* Ba2YAg5S6 [C2/m], conduction electrons: r2SCAN+SOC S (600 K, doping 1e+18 cm⁻³) -539 uV/K, S (600 K, doping 1e+19 cm⁻³) -343 uV/K, S (600 K, doping 1e+20 cm⁻³) -164 uV/K, S (600 K, doping 1e+21 cm⁻³) -37 uV/K
* β-cristobalite silicon(IV) oxide [Fd-3m], conduction electrons: r2SCAN+SOC S (600 K, doping 1e+18 cm⁻³) -519 uV/K, S (600 K, doping 1e+19 cm⁻³) -322 uV/K, S (600 K, doping 1e+20 cm⁻³) -143 uV/K
* scheelite-type sodium technetate(VII), hole carriers: r2SCAN+SOC S (600 K, doping 1e+18 cm⁻³) 842 uV/K, S (600 K, doping 1e+19 cm⁻³) 644 uV/K, S (600 K, doping 1e+20 cm⁻³) 446 uV/K, S (600 K, doping 1e+21 cm⁻³) 252 uV/K
* CsZn2(BO3)Cl2 [R32], hole carriers: r2SCAN+SOC S (600 K, doping 1e+18 cm⁻³) 728 uV/K, S (600 K, doping 1e+19 cm⁻³) 530 uV/K, S (600 K, doping 1e+20 cm⁻³) 331 uV/K, S (600 K, doping 1e+21 cm⁻³) 135 uV/K
* SrTe2F10 [C2/c], electrons: HSE06+SOC S (600 K, doping 1e+18 cm⁻³) -667 uV/K, S (600 K, doping 1e+19 cm⁻³) -469 uV/K, S (600 K, doping 1e+20 cm⁻³) -273 uV/K, S (600 K, doping 1e+21 cm⁻³) -90 uV/K
* CdO [F-43m], electrons: HSE06+SOC S (600 K, doping 1e+18 cm⁻³) -350 uV/K, S (600 K, doping 1e+19 cm⁻³) -168 uV/K, S (600 K, doping 1e+20 cm⁻³) -55 uV/K
* CdInSbS [R3m], hole carriers: r2SCAN+SOC (remark: The undoped crystal's own electrons and holes change the coefficient by 10 μV/K or more up to 10¹⁹ per cm³ at 300 K, up to 10¹⁹ at 600 K and up to 10²⁰ at 900 K, and the second set's often at heavier doping and lower temperature too. Those values hang on the gap, and on giving electrons and holes the same relaxation time. r2SCAN usually makes a gap too narrow. HSE06 gives these bands a gap of 0.04 eV) S (600 K, doping 1e+18 cm⁻³) 21 uV/K, S (600 K, doping 1e+19 cm⁻³) 64 uV/K, S (600 K, doping 1e+20 cm⁻³) 102 uV/K
* Sb8Te9 [R-3m], hole carriers: r2SCAN+SOC (remark: The undoped crystal's own electrons and holes change the coefficient by 10 μV/K or more up to 10¹⁹ per cm³ at 300 K, up to 10²⁰ at 600 K and up to 10²⁰ at 900 K, and the second set's often at heavier doping and lower temperature too. Those values, of which some even have their sign reversed, hang on the overlap, and on giving electrons and holes the same relaxation time. r2SCAN can close a real gap. HSE06 gives these bands no gap) S (600 K, doping 1e+18 cm⁻³) 25 uV/K, S (600 K, doping 1e+19 cm⁻³) 36 uV/K, S (600 K, doping 1e+20 cm⁻³) 77 uV/K, S (600 K, doping 1e+21 cm⁻³) 53 uV/K
* Cu2CdGeTe2S2 [C2], electrons: HSE06+SOC S (600 K, doping 1e+18 cm⁻³) -360 uV/K, S (600 K, doping 1e+19 cm⁻³) -192 uV/K, S (600 K, doping 1e+20 cm⁻³) -112 uV/K
* CsCl-type TiFe, hole carriers: r2SCAN+SOC (remark: The undoped crystal's own electrons and holes change the coefficient by 10 μV/K or more up to 10²¹ per cm³ at 300 K, up to 10²¹ at 600 K and up to 10²¹ at 900 K, and the second set's often at heavier doping and lower temperature too. Those values hang on the overlap, and on giving electrons and holes the same relaxation time. HSE06 gives these bands no gap) S (600 K, doping 1e+18 cm⁻³) 9 uV/K, S (600 K, doping 1e+19 cm⁻³) 9 uV/K, S (600 K, doping 1e+20 cm⁻³) 9 uV/K, S (600 K, doping 1e+21 cm⁻³) 10 uV/K
* CaTa2O3(PO4)2 [C2/c], hole carriers: HSE06+SOC S (600 K, doping 1e+18 cm⁻³) 728 uV/K, S (600 K, doping 1e+19 cm⁻³) 530 uV/K, S (600 K, doping 1e+20 cm⁻³) 333 uV/K, S (600 K, doping 1e+21 cm⁻³) 149 uV/K
* InSeS [P21/c], electrons: r2SCAN+SOC S (600 K, doping 1e+18 cm⁻³) -588 uV/K, S (600 K, doping 1e+19 cm⁻³) -391 uV/K, S (600 K, doping 1e+20 cm⁻³) -202 uV/K, S (600 K, doping 1e+21 cm⁻³) -53 uV/K
* Ba2InSbS5 [Cmc21], electrons: HSE06+SOC S (600 K, doping 1e+18 cm⁻³) -638 uV/K, S (600 K, doping 1e+19 cm⁻³) -439 uV/K, S (600 K, doping 1e+20 cm⁻³) -244 uV/K, S (600 K, doping 1e+21 cm⁻³) -62 uV/K
* BaZnOTe [P6_3mc], conduction electrons: HSE06+SOC S (600 K, doping 1e+18 cm⁻³) -469 uV/K, S (600 K, doping 1e+19 cm⁻³) -287 uV/K, S (600 K, doping 1e+20 cm⁻³) -172 uV/K, S (600 K, doping 1e+21 cm⁻³) -67 uV/K
* Rb2PbCr2O8 [R-3m], hole carriers: r2SCAN+SOC (remark: The holes are so heavy that they may hop rather than move in bands, which the calculation assumes) S (600 K, doping 1e+18 cm⁻³) 809 uV/K, S (600 K, doping 1e+19 cm⁻³) 611 uV/K, S (600 K, doping 1e+20 cm⁻³) 412 uV/K, S (600 K, doping 1e+21 cm⁻³) 210 uV/K
* chalcopyrite zinc tin diarsenide [I-42d], hole carriers: HSE06+SOC S (600 K, doping 1e+18 cm⁻³) 536 uV/K, S (600 K, doping 1e+19 cm⁻³) 342 uV/K, S (600 K, doping 1e+20 cm⁻³) 170 uV/K, S (600 K, doping 1e+21 cm⁻³) 70 uV/K
* ScCuSi [Pnma], conduction electrons: r2SCAN+SOC (remark: The undoped crystal's own electrons and holes change the coefficient by 10 μV/K or more up to 10²¹ per cm³ at 300 K, up to 10²¹ at 600 K and up to 10²¹ at 900 K, and the second set's often at heavier doping and lower temperature too. Those values, of which some even have their sign reversed, hang on the overlap, and on giving electrons and holes the same relaxation time. r2SCAN can close a real gap. HSE06 gives these bands no gap) S (600 K, doping 1e+18 cm⁻³) 7 uV/K, S (600 K, doping 1e+19 cm⁻³) 7 uV/K, S (600 K, doping 1e+20 cm⁻³) 6 uV/K, S (600 K, doping 1e+21 cm⁻³) -7 uV/K
* Ag2BeSnSe4 [I-4], hole carriers: r2SCAN+SOC (remark: The undoped crystal's own electrons and holes change the coefficient by 10 μV/K or more up to 10¹⁸ per cm³ at 900 K, and the second set's often at heavier doping and lower temperature too. Those values hang on the gap, and on giving electrons and holes the same relaxation time. r2SCAN usually makes a gap too narrow. HSE06 gives these bands a gap of 1.39 eV) S (600 K, doping 1e+18 cm⁻³) 676 uV/K, S (600 K, doping 1e+19 cm⁻³) 480 uV/K, S (600 K, doping 1e+20 cm⁻³) 294 uV/K, S (600 K, doping 1e+21 cm⁻³) 142 uV/K
* TeS [P1], conduction electrons: r2SCAN+SOC (remark: The undoped crystal's own electrons and holes change the coefficient by 10 μV/K or more up to 10¹⁸ per cm³ at 900 K, and the second set's often at heavier doping and lower temperature too. Those values hang on the gap, and on giving electrons and holes the same relaxation time. r2SCAN usually makes a gap too narrow. HSE06 gives these bands a gap of 1.33 eV) S (600 K, doping 1e+18 cm⁻³) -550 uV/K, S (600 K, doping 1e+19 cm⁻³) -354 uV/K, S (600 K, doping 1e+20 cm⁻³) -180 uV/K, S (600 K, doping 1e+21 cm⁻³) -96 uV/K
* YAgOTe [P4/nmm], hole carriers: r2SCAN+SOC S (600 K, doping 1e+18 cm⁻³) 635 uV/K, S (600 K, doping 1e+19 cm⁻³) 441 uV/K, S (600 K, doping 1e+20 cm⁻³) 268 uV/K, S (600 K, doping 1e+21 cm⁻³) 119 uV/K
* LiScS2 [R-3m], hole carriers: HSE06+SOC S (600 K, doping 1e+18 cm⁻³) 685 uV/K, S (600 K, doping 1e+19 cm⁻³) 487 uV/K, S (600 K, doping 1e+20 cm⁻³) 295 uV/K, S (600 K, doping 1e+21 cm⁻³) 123 uV/K
* RbSbO2 [C2/c], electrons: HSE06+SOC S (600 K, doping 1e+18 cm⁻³) -582 uV/K, S (600 K, doping 1e+19 cm⁻³) -384 uV/K, S (600 K, doping 1e+20 cm⁻³) -194 uV/K, S (600 K, doping 1e+21 cm⁻³) -60 uV/K
* Ga2SnSe4 [Cccm], conduction electrons: r2SCAN+SOC S (600 K, doping 1e+18 cm⁻³) -622 uV/K, S (600 K, doping 1e+19 cm⁻³) -425 uV/K, S (600 K, doping 1e+20 cm⁻³) -238 uV/K, S (600 K, doping 1e+21 cm⁻³) -88 uV/K
* CdGa4As4Se [R3m], electrons: r2SCAN+SOC S (600 K, doping 1e+18 cm⁻³) -220 uV/K, S (600 K, doping 1e+19 cm⁻³) -86 uV/K